Calculated properties

Formula; Space group; Functional; Assured HSE06 electron DOS effective mass [m_e]; min[E_CB2(k) − E_CB1(k)] for k near the CBM (HSE06, up to 5 eV) [eV]; Limited electron density-of-states effective mass (HSE06) [m_e]
BeLiSb; F-43m; HSE06; 1.75; 0.23; 1.75